Calculated properties

## H-passivated Si(100)-2×1 surface made up of H–Si–Si–H dimers, band of the symmetric Si-C stretch of CH3 bonded to Si (mixed with the bend of SiH bonded to three Si; one mode per cell) at the reacting site after the step Si-H* + SiMe3Cl → Si-SiMe3* + HCl, cell covering 1.2 square nanometres
r²SCAN+rVV10 results
remark: the product may have lower forms
wave number (harmonic): 624 cm⁻¹

## a-SiO2 with 4.1 surface OH sites per nm², band of the bend of OH bonded to Si (mixed with the Si-O stretch of OH bonded to Si; motion of the slab's own bonds; the highest in wavenumber of 3 such; one mode per cell) at the reacting site before the step O-H* + O-MoOCl3* → (O)2MoOCl2* + HCl (earlier: MoOCl4 binds at O-H and loses Cl as HCl), cell covering 1.5 square nanometres
rev-vdW-DF2 results
remark: such values missed their lab check in r2SCAN+rVV10; one small patch, and a learned potential made the glass
wave number (harmonic): 964 cm⁻¹

## hydroxylated (0001) face of La2O3 in the hexagonal phase with an areal density of 10.0 OH per nm², band of the O-H stretch of hydrogen-bonded OH bonded to three La (one mode per cell) at the reacting site after the step O-H* + O-HfCl3* → (O)2HfCl2* + HCl (earlier: HfCl4 binds at O-H and loses Cl as HCl), cell covering 1.2 square nanometres
rev-vdW-DF2 results
remark: such values missed their lab check in r2SCAN+rVV10; one of several forms of this termination; the product may have lower forms
wave number (harmonic): 3352 cm⁻¹

## HfSiO4 (space group I41/amd, No. 141), B at the Si position neighboring La at the Hf position, charge 0, Cs symmetry, local vibrational mode: the 3rd highest of 3, in a phonon gap
r²SCAN results
remark: its lab check passed, but had no case like this
wave number within the harmonic approximation: 775 cm⁻¹
harmonic LVM frequency for ¹⁰B instead of ¹¹B at the defect B site: 782 cm⁻¹